DFT results

CuCa2O3 in Immm, Y_Ca, substituted fraction x = 1/10 | optB88-vdW | density of electronic states g(E) within roughly 0.4 eV on either side of the Fermi level: 0.178 states/eV per atom
Ti4VAl2C3 in R3m, neutral Ti vacancy (site 3 of 4), 40-atom cell | r2SCAN+D3(BJ)-ATM | density of electronic states g(E) within roughly 0.4 eV on either side of the Fermi level: 0.367 states/eV per atom
FeRu2Ta in Fm-3m | r2SCAN (remark: doubtful: two programs disagree under PBEsol) | density of electronic states g(E) within roughly 0.4 eV on either side of the Fermi level: 0.401 states/eV per atom
WNb5C2N4 in Imm2 | r2SCAN+rVV10 | density of electronic states g(E) within roughly 0.4 eV on either side of the Fermi level: 0.308 states/eV per atom
VHfSi in Fmmm | r2SCAN | density of electronic states g(E) within roughly 0.4 eV on either side of the Fermi level: 0.531 states/eV per atom
Mg7Zn in P-6m2, neutral Mg-on-Zn antisite, 48-atom cell | MS2 (remark: doubtful) | density of electronic states g(E) within roughly 0.4 eV on either side of the Fermi level: 0.321 states/eV per atom
Cu2RhMg3 in P-3m1, neutral O_i, 36 atoms per supercell | PBEsol | density of electronic states g(E) within roughly 0.4 eV on either side of the Fermi level: 0.380 states/eV per atom
InZnTi4N2 in P-6m2, S_N, substituted fraction x = 1/8 | r2SCAN | density of electronic states g(E) within roughly 0.4 eV on either side of the Fermi level: 0.468 states/eV per atom
ScRhGa5 in P4/mmm, Au substituting for Rh, 1 in 4 | PBEsol | density of electronic states g(E) within roughly 0.4 eV on either side of the Fermi level: 0.320 states/eV per atom
Ti3WHfC5 in R3m, neutral Ti_W, 40 atoms per supercell | TM | density of electronic states g(E) within roughly 0.4 eV on either side of the Fermi level: 0.232 states/eV per atom
Pt2RhMg3 in P-3m1 | TM | density of electronic states g(E) within roughly 0.4 eV on either side of the Fermi level: 0.245 states/eV per atom
Pd3HfTe7Se in P3m1 | r2SCAN | density of electronic states g(E) within roughly 0.4 eV on either side of the Fermi level: 0.410 states/eV per atom
Rh4ZrLa2Sb3 in P-4m2, Pb_Sb (5-fold site), substituted fraction x = 1/9 | HSE06 | density of electronic states g(E) within roughly 0.4 eV on either side of the Fermi level: 0.483 states/eV per atom
SnAg2Sb in P21/m, neutral V_Sn, 32 atoms per supercell | r2SCAN | density of electronic states g(E) within roughly 0.4 eV on either side of the Fermi level: 0.353 states/eV per atom
NbO-type WN, O_N, substituted fraction x = 1/12 | MS2 | density of electronic states g(E) within roughly 0.4 eV on either side of the Fermi level: 0.295 states/eV per atom
Ga2Cu7Ca3 in C2/m, neutral Cu_Ga, 36 atoms per supercell | HSE06 | density of electronic states g(E) within roughly 0.4 eV on either side of the Fermi level: 0.378 states/eV per atom
MoPd9Ag2 in P4/mmm, neutral Pd vacancy (site 2 of 4), 24-atom cell | HSE12s | density of electronic states g(E) within roughly 0.4 eV on either side of the Fermi level: 0.573 states/eV per atom
Mg3Y3PdGa2 in P31m | PBEsol | density of electronic states g(E) within roughly 0.4 eV on either side of the Fermi level: 0.736 states/eV per atom
Nb2Ti3C2N3 in I4/mmm, P_N (next to 2 Nb and 4 Ti), substituted fraction x = 1/15 | r2SCAN+D3(BJ)-ATM | density of electronic states g(E) within roughly 0.4 eV on either side of the Fermi level: 0.370 states/eV per atom
Ca2Pt3AuGe4 in C222, As substituting for Ge (site 1 of 3), 1 in 12 | r2SCAN | density of electronic states g(E) within roughly 0.4 eV on either side of the Fermi level: 0.402 states/eV per atom
IrRuMgGe in F-43m, neutral Ir_Ru, 32 atoms per supercell | optB88-vdW | density of electronic states g(E) within roughly 0.4 eV on either side of the Fermi level: 0.359 states/eV per atom
La2Pt3Ga4Al in P-4m2, Ba substituting for La, 1 in 8 | HSE06 | density of electronic states g(E) within roughly 0.4 eV on either side of the Fermi level: 0.462 states/eV per atom
SnPb3Zr5 in P63/mcm, In_Sn, substituted fraction x = 1/4 | OFR2 | density of electronic states g(E) within roughly 0.4 eV on either side of the Fermi level: 0.630 states/eV per atom
Au4Cu3In in Fmmm | PBEsol | density of electronic states g(E) within roughly 0.4 eV on either side of the Fermi level: 0.316 states/eV per atom
La4NiPdN4 in Cmmm | N12 | density of electronic states g(E) within roughly 0.4 eV on either side of the Fermi level: 0.317 states/eV per atom | mixing energy relative to La2NiN2 and La2PdN2 in the I4/mmm structure: 10.61 meV atom⁻¹
GeSi5C5Sn in Pm, Sb_Sn, substituted fraction x = 1/4 | SG4 | density of electronic states g(E) within roughly 0.4 eV on either side of the Fermi level: 0.105 states/eV per atom
SnZnMg in Cmc21, Co_Zn, substituted fraction x = 1/8 | GAM | density of electronic states g(E) within roughly 0.4 eV on either side of the Fermi level: 0.377 states/eV per atom
AlV4MgC2 in P-6m2, Pb_Al, substituted fraction x = 1/4 | PBEsol | density of electronic states g(E) within roughly 0.4 eV on either side of the Fermi level: 0.643 states/eV per atom
Ba5InGa2 in Fmmm | r2SCAN+SOC | density of electronic states g(E) within roughly 0.4 eV on either side of the Fermi level: 1.024 states/eV per atom
ZnAuHf4C2 in P-6m2, neutral V_Hf (site 1 of 2), 32 atoms per supercell | r2SCAN | density of electronic states g(E) within roughly 0.4 eV on either side of the Fermi level: 0.550 states/eV per atom
Mg3Zn8Sn in P3m1, neutral Mg-on-Zn antisite (site 2 of 4), 36-atom cell | vdW-DF2 | density of electronic states g(E) within roughly 0.4 eV on either side of the Fermi level: 0.311 states/eV per atom
TiW2Al5 in P4/mmm | HSE06 | density of electronic states g(E) within roughly 0.4 eV on either side of the Fermi level: 0.432 states/eV per atom